## CaSrNBr in P-3m1, on the lattice of SrCaNI
DFT (PBEsol) results
wavenumber of the lowest-lying optical phonon at the Brillouin zone centre (negative if imaginary): 36.06 cm-1
mean electronic dielectric constant ε∞: 4.995
zero-frequency electronic refractive index (directional average): 2.235
refractive index difference ne − no: -0.046